First-principles data

When P replacing N (P_{N}) in Ga4NAs2Sb (I-4, #82) (1 in 4) is calculated with GGA-PBEsol, the calculated energy separation between the highest filled and lowest empty states is 0.000 eV.
We ran HSE on I replacing Se (I_{Se}) (site 2 of 3) in Cd5Zn2Se3Te4 (R3m, #160) (1 in 9) and found that its calculated energy separation between the highest filled and lowest empty states is 0.000 eV.
When P replacing Se (P_{Se}) (site 5 of 5) in Hg6SSe5 (P1, #1) (1 in 10) is calculated with HSE, the calculated energy separation between the highest filled and lowest empty states is 0.000 eV.
When C substituting for As in K4Cu2AsSb (Amm2) (1 in 4) is calculated with HSE, the calculated energy separation between the highest filled and lowest empty states is 0.992 eV, the total magnetization of the cell is 1 Bohr magnetons and the largest single-site spin moment (m_max) is 0.333 Bohr magnetons.
When H replacing O (H_{O}) (site 3 of 3) in β-selenious anhydride (1 in 16) is calculated with HISS, the calculated energy separation between the highest filled and lowest empty states is 2.182 eV, the total magnetization of the cell is 1 Bohr magnetons and the largest single-site spin moment (m_max) is 0.201 Bohr magnetons.
We ran HSE on Ge replacing Ga (Ge_{Ga}) in CuGa2AsS2 (I-4m2, #119) (1 in 10) and found that its calculated energy separation between the highest filled and lowest empty states is 0.000 eV.
When a neutral As-on-Al antisite (As_{Al}) (next to 4 As) in In3Al3P2As4 (C222, #21) (24-atom cell) is calculated with TM, the calculated energy separation between the highest filled and lowest empty states is 0.172 eV.
When Cl replacing S (Cl_{S}) in stannite-type CZGeS (5% Cl) is calculated with PBE0-1/3, the calculated energy separation between the highest filled and lowest empty states is 2.281 eV, the total magnetization of the cell is 1 Bohr magnetons and the largest single-site spin moment (m_max) is 0.243 Bohr magnetons.